## monoclinic MoIr₃Pt₂ [C2/m]
GGA-PBEsol results
average nearest-neighbor distance at the 12-coordinate Pt site: 2.739 Å

## monoclinic Co₄PdPt [Cm]
GGA-PBEsol results
average nearest-neighbor distance at the 12-coordinate Pt site: 2.601 Å

## Pt3Co4Ni [Pm]
GGA-PBEsol results
average nearest-neighbor distance at the 12-coordinate Pt site: 2.634 Å

## Ni5Co2Pt4 [Cm]
GGA-PBEsol results
average nearest-neighbor distance at the 12-coordinate Pt site: 2.615 Å